DFT results

At the PET-OMat-S (machine-learned potential) level, Al$_{2}$Ir (Fm$\bar{3}$m) (remark: without LO-TO splitting) shows a highest zone-center phonon frequency of 307 cm⁻¹.